We ran PBEsol on silicon incorporated on the arsenic sublattice (SiAs) in tetragonal Cu3AsS4 (substituted fraction x = 1/4) and found that its DOS within ~0.4 eV of EF is 0.330 states/eV per atom.